When C₁₂H₉BrClN₃O₄ [P-1, #2] is calculated with HSE06 hybrid DFT, the calculated energy gap is 2.91 eV. We ran HSE06 hybrid DFT on CsPbPuI₆ [P312, #149] and found that its calculated energy gap is 2.83 eV. We ran r2SCAN meta-GGA on Y₂CoNiSi₄ [Amm2, #38] and found that its calculated energy gap is 0.00 eV. When SrPd₃Bi₃ [P6₃/m, #176] is calculated with r2SCAN+rVV10, the calculated energy gap is 0.00 eV. We ran r2SCAN meta-GGA on NiIrGe₂ [P2₁/m, #11] and found that its calculated energy gap is 0.00 eV. We ran HSE06 hybrid DFT on KPbMnCl5 [C2/c] and found that its calculated energy gap is 4.76 eV. We ran HSE06 hybrid DFT on Li2SrAu2Sb2 [R-3m] and found that its calculated energy gap is 0.00 eV. When CaTi2O5 [Pmmn] is calculated with HSE06 hybrid DFT, the calculated energy gap is 4.83 eV. When TbAlTeO₆ [P312, #149] is calculated with HSE06 hybrid DFT (remark: 4f levels left out), the calculated energy gap is 5.47 eV. When C₄H₁₀I₃NZr [P-1, #2] is calculated with HSE06 hybrid DFT, the calculated energy gap is 2.91 eV. We ran r2SCAN meta-GGA on SrGaF₅ [P2₁2₁2₁, #19] and found that its calculated energy gap is 6.93 eV. We ran r2SCAN meta-GGA on Cs3Hg2PdF9 [P-3m1] and found that its calculated energy gap is 1.21 eV. When CsDy(C₂O₄)(SO₄)·H₂O [P2₁/c, #14] is calculated with HSE06 hybrid DFT (remark: 4f levels left out), the calculated energy gap is 5.26 eV. We ran HSE06 hybrid DFT on Na2RuCl6 [P21/c] and found that its calculated energy gap is 1.92 eV. When Tl3Nd2HoS6 [C2/m] is calculated with HSE06 hybrid DFT (remark: 4f levels left out), the calculated energy gap is 2.17 eV. We ran HSE06 hybrid DFT on Ba2SnGeN [P21/m] and found that its calculated energy gap is 0.00 eV.